* Sn2S3Se (P3m1): PBE+D3(BJ) harmonic mean of the directional hole effective masses 0.579 m_e
* Sr3VMnO8 (R3m), +3% biaxial strain in the (0001) plane, other dimensions held: DFT-PBEsol harmonic mean of the directional hole effective masses 3.685 m_e, highest spin moment of any atom 1.589 μ_B, strain energy per atom 11.78 meV per atom, direction-averaged in-plane stress σip (positive for tension) 4.610 GPa
* TlAlH4 (I4/mcm): SevenNet-l3i5 (machine-learned potential) formation energy per atom 0.12 eV atom⁻¹
* Pb3C2Ge (I-4m2): DFT (r2SCAN) formation energy per atom 0.71 eV atom⁻¹